DFT results

TiN (Fm-3m), A step (close-packed, with a square microfacet) on the Ti-ended (111) surface, unreconstructed, one layer high, from the vicinal (113) surface with terraces 4.3 Å wide, lowest-energy edge termination in PBEsol at midway chemical potentials, whose least coordinated atom is N with 3 neighbours, with 1.3 more N atoms per period than the crystal and its terraces would have by LDA on rescaled PBEsol geometries (remark: such dipoles came out smaller than the few measured ones) => electric dipole moment of one repeat length of step (positive for work function change ΔΦ < 0) 0.012 D